First-principles data

r2SCAN predicts that the Mo_Ti defect (site 3 of 3) in monoclinic Ti3PtSi4 in Pm (on 1 of 12 sublattice sites) has a substitutional energy of 1.01 eV. vdW-DF2 predicts that the trigonal BaCa2Br6 (11-20) surface in P-31m (14.7 Å thick) has an electron affinity χ of 3.26 eV. PET-OMAD-S (machine-learned potential) gives monoclinic Mg2MoWSe8 in P2 a Voigt–Reuss–Hill shear modulus of 16.55 GPa, a Hill-averaged Young's modulus of 44.97 GPa, a highest Γ-point phonon frequency of the simulation cell of 265.8 cm^-1, a mixing energy relative to MgMoSe4 and MgWSe4 in the P2/c structure of 0.109 meV/atom, a Poisson's ratio νH in the Hill approximation of 0.358 and a longitudinal wave velocity of the polycrystalline aggregate of 3.601 km s⁻¹. rev-vdW-DF2 gives a film with its surfaces parallel to the (11-20) planes of Mg3Pd (around 12 angstroms thick, outermost magnesium swapped out for lithium) an electron work function of 3.44 eV. optB86b-vdW gives the orthorhombic ScHfNi (001) surface in Pnma (15.3 Å thick) a density of states within about 0.2 eV of the Fermi energy of 0.957 states/eV per atom. r2SCAN+SOC predicts that monoclinic IrRhAl4 in C2/m has a theoretical electronic band gap of 0.00 eV. r2SCAN predicts that the monoclinic MgLa2RhO6 (010) surface in P2_1/c (8.4 Å thick) has an average nearest-neighbor distance of 2.048 Å, a film thickness t from the outermost nuclear positions of 7.567 Å and a shortest nearest-neighbor distance of 1.914 Å. r2SCAN predicts that rhombohedral Sc2Pt3Al in R-3m has a density of states within about 0.4 eV of the Fermi energy of 0.500 states/eV per atom. r2SCAN gives the Mn_W defect in tetragonal WMo5Al2 in P-4m2 (on 1 of 4 sublattice sites) a substitutional energy of 0.81 eV. r2SCAN+rVV10 gives a neutral Ta interstitial in Hf2Ta2Se7Te in Pm (24-atom cell) a density of states within about 0.4 eV of the Fermi energy of 0.331 states/eV per atom. PBEsol gives Mo substituting for W in TaW2 in I4/mmm (1 in 18) a substitutional energy of -0.10 eV. r2SCAN predicts that a film with its surfaces parallel to the (001) planes of Ni3P (around 10 angstroms thick, outermost nickel swapped out for platinum) has a density of states within about 0.2 eV of the Fermi energy of 0.464 states/eV per atom. vdW-DF-cx predicts that tetragonal RbClF in I4/mmm has a Voigt–Reuss–Hill shear modulus of 11.23 GPa, a Hill-averaged Young's modulus of 29.30 GPa, a C11 of 38.88 GPa, a C12 of 19.39 GPa and a C13 of 10.05 GPa. HISS gives orthorhombic InGa in Cmmm a density of states within about 0.4 eV of the Fermi energy of 0.374 states/eV per atom. HISS+SOC gives a neutral Te vacancy (3-fold site) in BiTeO4 in Cc (24-atom cell) (remark: doubtful) a theoretical largest gap near EF of 1.685 eV. PBEsol gives rhombohedral Sr2IrPt in R3m a density of states within about 0.4 eV of the Fermi energy of 0.852 states/eV per atom. LDA gives a neutral vanadium-on-Ti antisite (site 1 of 2) in orthorhombic Ti3VN4 in Cmmm (32-atom supercell, elemental reference states) (remark: doubtful: it includes the strain energy of another functional's geometry) a formation energy of 1.72 eV. r2SCAN+SOC predicts that Mg4Au2Sn in R-3m has a density of states within about 0.2 eV of the Fermi energy of 0.311 states/eV per atom. rVV10 predicts that the O_S defect (site 1 of 3) in trigonal Pt3TeS3Se2 in P3m1 (on 1 of 12 sublattice sites) has a density of states within about 0.4 eV of the Fermi energy of 0.248 states/eV per atom. MS-PBEl gives cubic W4Ta7Mo5 in P-43m a volume per atom of 16.4 A^3/atom. r2SCAN gives the neutral H_i defect in orthorhombic Cs4HBr3 in Cmmm (simulation box of 32 atoms) a greatest distance moved by any host atom of 2.953 Å. r2SCAN+SOC gives the Nb_Zr defect in trigonal Hf2ZrC3 in P-3m1 (25% Nb doping) a density of states within about 0.4 eV of the Fermi energy of 0.164 states/eV per atom. r2SCAN+rVV10 predicts that the tetragonal ZrFe4Si2 (001) surface in P4_2/mnm (9.2 Å thick) has a surface formation energy of 2.56 J/m². r2SCAN+D3(BJ)-ATM gives the trigonal LaYCu2Si2 (11-20) surface in P-3m1 (4.1 Å thick) a theoretical electronic band gap of 0.00 eV. r2SCAN+D3(BJ) gives rhombohedral CdAt2 in R-3m a theoretical smallest valence-to-conduction band gap at the same k-point of 1.884 eV. PBEsol+DMFT gives the neutral Nb_Ti defect (site 3 of 3) in orthorhombic NbTi3O8 in Pmm2 (simulation box of 24 atoms) a largest long-lived d-shell local moment in the paramagnetic state of 0.481 μ_B and a max. instantaneous d moment of 1.454 μ_B. SevenNet-l3i5 (machine-learned potential) predicts that orthorhombic Zr4Zn6AlSn5 in Fmmm has a volume per atom of 19.4 A^3/atom. r2SCAN gives the Mg_Zn defect in tetragonal SrCa2Zn2 in P4/mbm (on 1 of 12 sublattice sites) a unit-cell edge length a of 8.259 Å, a cell length c of 4.541 Å, a mean separation between the doped site and its nearest neighbour (NN) of 2.748 Å and a change in cell volume per atom of 1.723 %. LDA gives hexagonal Ir2B3 in P6_3/mmc (remark: doubtful: it includes the strain energy of another functional's geometry) a ΔHf of -0.13 eV/atom. PET-OMat-S (machine-learned potential) gives monoclinic In2Ga3P4As in Cm a Voigt–Reuss–Hill shear modulus of 38.00 GPa, a Hill-averaged Young's modulus of 95.27 GPa, a Poisson's ratio νH in the Hill approximation of 0.254, a calculated Vickers hardness (empirical relation) of 5.738 GPa, a longitudinal wave velocity of the polycrystalline aggregate of 5.057 km s⁻¹ and an isotropic aggregate VS of 2.906 km s⁻¹. r2SCAN predicts that the orthorhombic Pd3AuIn (100) surface in Cmcm (4.6 Å thick) (remark: doubtful) has a density of states within about 0.2 eV of the Fermi energy of 0.722 states/eV per atom. TM predicts that the neutral V_F defect in trigonal Na2IrF6 in P-31m (simulation box of 27 atoms) has a total magnetic moment per cell of 2 μ_B and a highest spin moment of any atom of 0.647 μ_B.